First-principles data

| crystal | symmetry | theory | result |
|---|---|---|---|
| tetragonal Ba₃Mn₂O₆ | I4/mmm | r²SCAN+U | number of electrons in occupied 5p states per Ba atom 5.9; normalized first moment of the occupied Ba 5p projected density of states about E_F -11.36 eV; number of electrons in occupied 3d states per Mn atom 5.0; normalized first moment of the occupied Mn 3d projected density of states about E_F -3.89 eV; number of electrons in occupied 2p states per O atom 5.2; normalized first moment of the occupied O 2p projected density of states about E_F -2.68 eV |
| rhombohedral LaZr₄Se₈ | R3̄m | r²SCAN+rVV10 | number of electrons in occupied 5d states per La atom 1.9; number of electrons in occupied 4f states per La atom 0.3; normalized first moment of the occupied La 4f projected density of states about E_F -2.47 eV; number of electrons in occupied 4d states per Zr atom 2.8; number of electrons in occupied 4p states per Se atom 4.5; normalized first moment of the occupied Se 4p projected density of states about E_F -3.83 eV |
| tetragonal Zr₇Zn | P4/mmm | DFT-r2SCAN | number of electrons in occupied 4d states per Zr atom 3.2; normalized first moment of the occupied Zr 4d projected density of states about E_F -1.40 eV; number of electrons in occupied 3d states per Zn atom 9.9; normalized first moment of the occupied Zn 3d projected density of states about E_F -6.84 eV |
| orthorhombic Ti₆PtGa₅ | Immm | DFT-r2SCAN | number of electrons in occupied 3d states per Ti atom 2.9; normalized first moment of the occupied Ti 3d projected density of states about E_F -1.64 eV; number of electrons in occupied 5d states per Pt atom 8.8; normalized first moment of the occupied Pt 5d projected density of states about E_F -4.01 eV; number of electrons in occupied 4s states per Ga atom 1.1; normalized first moment of the occupied Ga 4s projected density of states about E_F -6.99 eV |